DFT results

r2SCAN meta-GGA predicts that Ta4NbVN6 (P-6) has a volume of 11.1 Å³/atom.
r2SCAN meta-GGA predicts that the (10-10) wurtzite zinc sulphide surface (#186) (9.8 Å film) has a surface energy of 0.50 J/m2.
MACE-MPA-0 (machine-learned potential) predicts that the (100) Ni3Fe2 surface (#12) (7.1 Å film) has a surface energy of 2.52 J/m2.
DFT-LDA gives a 2D sheet of β-hafnium nitride bromide (3 layers) a cleavage energy of 0.15 J/m2.
PET-OMAD-S (machine-learned potential) predicts that Sn3In (#139) (remark: doubtful) has an energy of mixing from In and Sn in the I4/mmm structure of -2.698 meV/atom.
DFT (PBE) predicts that the (11-20) Al3BAs4 surface (#160) (7.7 Å film) has an ionization energy of 5.02 eV.
DFT (PBEsol) predicts that the (11-20) aluminum oxide surface (#160) (9.1 Å film) has a mean distance to the nearest neighbour of 1.802 Å, a distance between the film's outermost nuclei of 8.666 Å and a shortest distance between two atoms of 1.706 Å.
revPBE predicts that the (10-10) surface of Ti3CN2 (P-3m1) (5.2 Å film) has a work function of 3.36 eV.
DFT (PBEsol) predicts that ordered Mo0.5W0.5O3 (#99) has a density of 5.607 g/cm³, a mean distance to the nearest neighbour of 1.805 Å, a lattice constant a of 5.284 Å, a lattice constant c of 3.986 Å, a mean distance from W to its 6 nearest neighbours of 1.928 Å and a mean distance from Mo to its 6 nearest neighbours of 1.923 Å.
PBE+SOC predicts that the (101) body-centered tetragonal tin surface (#139) (11.0 Å film) (remark: doubtful: it includes the strain energy of another functional's geometry) has a surface energy of 0.34 J/m2. Experimentally, Sn (I41/amd) has a mean surface energy of 0.673 J/m² (at melting point, in vacuum, zero creep).
PBE+D3(BJ) gives the (11-20) Si2CGe surface (#160) (3.4 Å film) an ionization energy of 4.86 eV.
DFT (PBEsol) gives a neutral aluminum monovacancy in lithium aluminide (#141) (under -0.75% of biaxial strain in the (001) plane, 32-atom cell) (remark: doubtful: the k-mesh, or the interpolation on it, may be too coarse) a density of states within about 0.4 eV of the Fermi level of 0.189 states/eV per atom.
DFT (PBEsol) predicts that a (11-20) film of NbB2 (about 9 Å thick, with Hf for the outermost Nb) has a mean distance to the nearest neighbour of 1.977 Å, a height between the outermost atoms of 7.880 Å and a distance from a replaced site to the nearest atom of the rest of the film of 2.455 Å.
LAK predicts that the (110) rock-salt lead(II) sulfide surface (10.6 Å film) has an electron affinity of 4.10 eV. When PbS (Fm-3m) is measured, the electron affinity is 4.6 eV (300 K).
PET-MAD-S 1.6 (machine-learned potential) gives a neutral Sr vacancy (17-fold site) in Sr2Pd4As2SbP (P4mm) (30-atom cell, from the pure elements) a formation energy of 3.46 eV.
DFT (PBE) predicts that the (11-20) AlBNP surface (#156) (11.1 Å film) has a calculated smallest direct gap of 1.513 eV.